- cubic PbSe(100)/orthorhombic GeAsSe(001) heterointerface: r2SCAN+rVV10 with HSE06 band edges CBO (PbSe − GeAsSe) -0.80 eV
- cubic PbTe(100)/monoclinic Y2SiO5(10-1) heterointerface: r2SCAN+rVV10 with HSE06 band edges (remark: this method missed its lab check) CBO (PbTe − Y2SiO5) -2.82 eV
- rhombohedral GeSb2Te4(0001)/trigonal CaI2(0001) heterointerface: r2SCAN+rVV10 with HSE06 band edges (remark: this method missed its lab check) CBO (GeSb2Te4 − CaI2) -1.97 eV
- orthorhombic Ag2SO4(001)/tetragonal PbClF(001) heterointerface: r2SCAN+rVV10 with HSE06 band edges (remark: this method missed its lab check) CBO (Ag2SO4 − PbClF) 0.13 eV
- I-4 InPS4(100) on I4mm Pb2ZrTiO6(110) [perovskite (100)]: r2SCAN+rVV10 with HSE06 band edges (remark: this method missed its lab check) CBO (InPS4 − Pb2ZrTiO6) -1.13 eV
- rhombohedral ScAlCO(01-12)/cubic Bi4Si3O12(100) heterointerface: r2SCAN+rVV10 with HSE06 band edges (remark: this method missed its lab check) CBO (ScAlCO − Bi4Si3O12) -0.95 eV
- cubic SnF3(100)/cubic PbSe(100) heterointerface: r2SCAN+rVV10 with HSE06 band edges (remark: this method missed its lab check) CBO (SnF3 − PbSe) 0.35 eV
- R3c BiAlO3(11-20) on F-43m SiC(110): r2SCAN+rVV10 with HSE06 band edges (remark: this method missed its lab check) CBO (BiAlO3 − SiC) -0.56 eV